Calculations on Zr3O (10-10) in R-3c, rhombohedral (top layer Zr3O, then Zr3O) with r2SCAN meta-GGA yield a surface energy of 1.94 J/m2.
With r²SCAN+rVV10, we obtain for the (001) surface of V2O5 in Pnma (ending in half a plane of O over O, O, V, 2 O, V, V, 2 O, V, O, O, 2 O and O) a surface energy of 0.21 J/m2.
Calculations on BaNi2V2O8 (01-15) in R-3, rhombohedral (top layer O, then 2 O) with r²SCAN+U yield a surface energy of 0.80 J/m2.
With r2SCAN meta-GGA, we obtain for ScNiRu (001) in Imma, orthorhombic (top layer a half-occupied layer of Ni, then Sc) a surface energy of 2.14 J/m2.
Calculations on MnFeSi2O6 (110) in C2/c, monoclinic (top layer O, then Mn) with r²SCAN+U yield a surface energy of 0.84 J/m2.
With r2SCAN meta-GGA, we obtain for SmAuAl (100) in Pnma, orthorhombic (top layer Sm, then Al) a surface energy of 1.34 J/m2.
With r2SCAN meta-GGA, we obtain for NdCoGe3 (100) in I4mm, tetragonal (top layer NdCoGe3, then NdCoGe3) a surface energy of 1.04 J/m2.
With r2SCAN meta-GGA, we obtain for the (001) surface of SmIrSb in Pnma (ending in IrSb over Sm) a surface energy of 1.34 J/m2.
With r2SCAN meta-GGA, we obtain for the (111) surface of L12 Mn3Ir in Pm-3m (ending in Mn3Ir over Mn3Ir) a surface energy of 1.93 J/m2.
With r2SCAN meta-GGA, we obtain for NpAl2 (110) in Fd-3m, cubic (top layer a half-occupied layer of Al, then NpAl) a surface energy of 1.40 J/m2.
With r²SCAN+U, we obtain for the (11-20) surface of GaCr(BO3)2 in R-3 (ending in O over 2 O) a surface energy of 1.52 J/m2.
With r2SCAN meta-GGA, we obtain for the (100) surface of TaRu in P4/mmm (ending in half a plane of Ru over Ta) a surface energy of 2.72 J/m2.